First-principles data

Crystal & Symmetry & System & Method & Remark & Result \\
\hline
Co2NiCu & P21/m & - & vdW-DF-cx & - & mean density of states in a window of roughly ±0.2 eV centred on EF 1.043 states/eV per atom; spin polarisation of the electronic states near the Fermi level -67.26 %; maximum local spin moment 1.553 μB \\
NiAg4 & Immm & - & r²SCAN+rVV10 & - & mean density of states in a window of roughly ±0.2 eV centred on EF 0.465 states/eV per atom \\
K₂MgCl₂I₂ & I4/mmm, tetragonal & - & HSE06 & - & theoretical minimum vertical band gap 4.715 eV; median of the optical transition energies 9.225 eV \\
Co4Cu3Ni & Immm & - & EAM (force field) & without LO-TO splitting & highest optical phonon frequency at Γ 305 cm⁻¹ \\
Sc₅Sb₄Se & I4/m, tetragonal & +1.5% uniaxial strain along [100], other dimensions held & M11-L & - & mean density of states in a window of roughly ±0.2 eV centred on EF 0.357 states/eV per atom \\
NaLiZnO₂ & P3m1, trigonal & - & HSEsol & - & theoretical energy band gap 3.3 eV \\
Sc₃S₄ & Cmmm, orthorhombic & - & PBEsol & - & wavenumber of the lowest-lying optical phonon at the Brillouin zone centre (negative if imaginary) 136.6 cm⁻¹ \\
CuTl5 & P4/mmm & - & SevenNet-0 (machine-learned potential) & - & E_f 0.1 eV/atom \\